Computed values

At the LDA level, a neutral Sn-on-Se antisite defect (site 3 of 4) in a sheet of Sn2GeS2Se4 (27-atom cell, from the pure elements) (remark: doubtful: it includes the strain energy of another functional's geometry) shows a defect formation enthalpy ΔH_f of 0.25 eV.

According to PBEsol, a neutral P monovacancy (next to 1 Al and 3 In) in CuPt-type In0.5Al0.5P (28-atom cell, from the pure elements) has a defect formation enthalpy ΔH_f of 2.51 eV.

According to rev-vdW-DF2, a neutral Mg monovacancy (site 2 of 2) in Mg3H4O5 (space group No. 164) (48-atom cell, from the pure elements) has a defect formation enthalpy ΔH_f of 9.76 eV.

At the r2SCAN level, a neutral Te vacancy (site 4 of 4) in PbCd2SeTe2 (space group Cm) (36-atom cell, from the pure elements) shows a defect formation enthalpy ΔH_f of 2.36 eV.